- SrMnP (P4/nmm), at 1.5 GPa: HSE (remark: doubtful: the cell isn't fully relaxed) DOS within ~0.2 eV of EF 0.302 states/eV per atom, spin polarization near the Fermi level -11.57 %, largest single-site spin moment (m_max) 3.921 Bohr magnetons
- MoTaY2CSi2 (Cm): HSE12+SOC DOS within ~0.2 eV of EF 0.261 states/eV per atom
- ZrSc4N5 (I4/m), -0.5% (100) biaxial strain: r2SCAN+SOC DOS within ~0.2 eV of EF 0.141 states/eV per atom
- GeCSi6 (Cmm2): v2-sregTM DOS within ~0.2 eV of EF 0.043 states/eV per atom
- AlAgPtMo (F-43m): DFT-LDA DOS within ~0.2 eV of EF 1.244 states/eV per atom, Fermi velocity averaged over the Fermi surface 2.036 10⁵ m/s, spin polarization near the Fermi level 10.17 %, largest single-site spin moment (m_max) 0.425 Bohr magnetons
- GaNiMn (P63/mmc): HISS DOS within ~0.2 eV of EF 0.241 states/eV per atom, spin polarization near the Fermi level -15.79 %, largest single-site spin moment (m_max) 4.128 Bohr magnetons
- NiPt6Fe (P4/mmm), +2% biaxial strain parallel to (001), zero out-of-plane strain: SCAN+rVV10 DOS within ~0.2 eV of EF 0.892 states/eV per atom, largest single-site spin moment (m_max) 3.552 Bohr magnetons
- VBiAs2 (R3m): mBEEF DOS within ~0.2 eV of EF 0.950 states/eV per atom, Fermi velocity averaged over the Fermi surface 3.641 10⁵ m/s